Compound, Symmetry, System, Theory, Work function [eV]
Mg2Pt2Ga, #71, (013)-oriented surface, DFT-r2SCAN, 3.80